Computed values

Within r2SCAN+rVV10, C5H5NO4S in P212121 is found to have a magnitude of e²qQ/h at the S site of 3.05 MHz and a maximum sulfur nuclear quadrupole resonance (NQR) frequency of 1.55 MHz. orthorhombic Co1 Ga4 Mg1 in Pmma, No. 51 was studied in r2SCAN meta-GGA, where its magnitude of e²qQ/h at the Co site equals 8.19 MHz and its maximum cobalt nuclear quadrupole resonance (NQR) frequency equals 1.75 MHz. hexagonal Al3 Sb3 Sc10 in P-62m, No. 189 was studied in r2SCAN meta-GGA, where its magnitude of e²qQ/h at the Sb site equals 147 MHz and its maximum antimony nuclear quadrupole resonance (NQR) frequency equals 44.0 MHz. Within r2SCAN meta-GGA, hexagonal Al1 C1 Ta1 Ti1 in P6_3mc, No. 186 is found to have a magnitude of e²qQ/h at the Ta site of 793 MHz, a maximum tantalum nuclear quadrupole resonance (NQR) frequency of 170 MHz, an Al-site V_zz of -4.14 ×10²¹ V/m², an EFG asymmetry parameter η at the Al site of 0.00, a magnitude of e²qQ/h at the Al site of 14.7 MHz and a maximum aluminum nuclear quadrupole resonance (NQR) frequency of 4.40 MHz. Within r2SCAN meta-GGA, α-PbO2-type magnesium hydride is found to have a magnitude of e²qQ/h at the H site of 0.036 MHz and a maximum hydrogen nuclear quadrupole resonance (NQR) frequency of 0.033 MHz. Within r2SCAN+rVV10, monoclinic C4HClN2S2 in P2_1/c, No. 14 is found to have a magnitude of e²qQ/h at the Cl site of 71.4 MHz and a maximum chlorine nuclear quadrupole resonance (NQR) frequency of 35.8 MHz. Ni14PdCu in Amm2 was studied in r2SCAN meta-GGA, where its magnitude of e²qQ/h at the Cu site equals 7.37 MHz and its maximum copper nuclear quadrupole resonance (NQR) frequency equals 3.73 MHz. Co3ZnIn2 in P4/mmm was studied in r2SCAN meta-GGA, where its magnitude of e²qQ/h at the In site equals 14.7 MHz and its maximum indium nuclear quadrupole resonance (NQR) frequency equals 2.43 MHz. orthorhombic Hf1 Ni1 Zn2 in Cmcm, No. 63 was studied in r2SCAN meta-GGA, where its magnitude of e²qQ/h at the Ni site equals 12.5 MHz, its maximum nickel nuclear quadrupole resonance (NQR) frequency equals 6.37 MHz, its Zn-site V_zz equals 3.33 ×10²¹ V/m², its EFG asymmetry parameter η at the Zn site equals 0.72, its magnitude of e²qQ/h at the Zn site equals 9.82 MHz and its maximum zinc nuclear quadrupole resonance (NQR) frequency equals 2.72 MHz. Within r2SCAN meta-GGA, tetragonal Cs2 F6 Mg1 Sr1 in P4/mmm, No. 123 is found to have a magnitude of e²qQ/h at the Sr site of 69.2 MHz, a maximum strontium nuclear quadrupole resonance (NQR) frequency of 11.5 MHz, a Mg-site V_zz of -3.83 ×10²¹ V/m², an EFG asymmetry parameter η at the Mg site of 0.00, a magnitude of e²qQ/h at the Mg site of 18.4 MHz and a maximum magnesium nuclear quadrupole resonance (NQR) frequency of 5.53 MHz. Within r2SCAN+rVV10, trigonal Ba1 Nb1 S6 Ta1 in P3, No. 143 is found to have a magnitude of e²qQ/h at the Ta site of 1195 MHz, a maximum tantalum nuclear quadrupole resonance (NQR) frequency of 256 MHz, a Nb-site V_zz of -4.90 ×10²¹ V/m², an EFG asymmetry parameter η at the Nb site of 0.00, a magnitude of e²qQ/h at the Nb site of 37.9 MHz and a maximum niobium nuclear quadrupole resonance (NQR) frequency of 6.32 MHz. Within r2SCAN meta-GGA, monoclinic Cr1 Si4 V1 in C2/m, No. 12 is found to have a magnitude of e²qQ/h at the Cr site of 11.4 MHz and a maximum chromium nuclear quadrupole resonance (NQR) frequency of 5.80 MHz. tetragonal In1 Mo1 V2 in P4/mmm, No. 123 was studied in r2SCAN meta-GGA, where its magnitude of e²qQ/h at the Mo site equals 5.72 MHz, its maximum molybdenum nuclear quadrupole resonance (NQR) frequency equals 1.72 MHz, its In-site V_zz equals -8.28 ×10²¹ V/m², its EFG asymmetry parameter η at the In site equals 0.00, its magnitude of e²qQ/h at the In site equals 155 MHz and its maximum indium nuclear quadrupole resonance (NQR) frequency equals 25.8 MHz. monoclinic Li4 Mn1 O6 Ti1 in C2, No. 5 was studied in r2SCAN+U, where its magnitude of e²qQ/h at the Ti site equals 8.55 MHz and its maximum titanium nuclear quadrupole resonance (NQR) frequency equals 1.83 MHz. Within r2SCAN meta-GGA, rhombohedral Ga1 Se8 Ti1 V3 in R3m, No. 160 is found to have a magnitude of e²qQ/h at the Ti site of 4.87 MHz, a maximum titanium nuclear quadrupole resonance (NQR) frequency of 1.04 MHz, a V-site V_zz of 3.09 ×10²¹ V/m², an EFG asymmetry parameter η at the V site of 0.24, a magnitude of e²qQ/h at the V site of 3.88 MHz and a maximum vanadium nuclear quadrupole resonance (NQR) frequency of 0.827 MHz. Within r2SCAN meta-GGA, LiCoN in Pnma is found to have a magnitude of e²qQ/h at the Co site of 68.7 MHz, a maximum cobalt nuclear quadrupole resonance (NQR) frequency of 13.5 MHz, a N-site V_zz of 1.37 ×10²¹ V/m², an EFG asymmetry parameter η at the N site of 0.45, a magnitude of e²qQ/h at the N site of 0.679 MHz and a maximum nitrogen nuclear quadrupole resonance (NQR) frequency of 0.586 MHz.